AgGaHg2O4 (P2/m, No. 10)
functional: r2SCAN
heat of formation: -0.73 eV/atom

LuNbO6Sr2 (Fm-3m, No. 225)
functional: r2SCAN
V/N: 14.1 Å³/atom

Hf2PdTe2 (I4/mmm, No. 139)
functional: r2SCAN+rVV10
mass density: 10.30 g/cm3
cohesive energy Ec: 5.23 eV/atom
total density of states (TDOS) at EF: 0.60 per eV per atom

KLi2P (R-3m)
functional: HSE06
theoretical band gap Eg: 1.37 eV

Mn2FeBe3 (P-3m1)
functional: r2SCAN
mass density: 5.44 g/cm3
energy above the convex hull of competing phases: 53 meV/atom
cohesive energy Ec: 3.88 eV/atom
total density of states (TDOS) at EF: 0.31 per eV per atom

O3Tl2 (Pnma, No. 62)
functional: r2SCAN
mass density: 9.96 g/cm3
energy above the convex hull of competing phases: 77 meV/atom
cohesive energy Ec: 3.24 eV/atom
experimental value: O3Tl2 (Ia-3): cohesive energy 3.12 eV per atom (heats of formation); O3Tl2 (cubic, Ia-3): density 10.2 g/cm³ (298 K)

Mg2VO3 (P-3m1)
functional: r2SCAN
max. atomic moment: 2.09 μB
magnetisation μ0M: 0.00 T
FM stabilisation energy against the most favourable competing order: -357 meV per magnetic atom

BeCs2Mn2Se4 (P42/nnm, No. 134)
functional: r2SCAN+rVV10
mass density: 4.60 g/cm3
energy above the convex hull of competing phases: 32 meV/atom
cohesive energy Ec: 3.75 eV/atom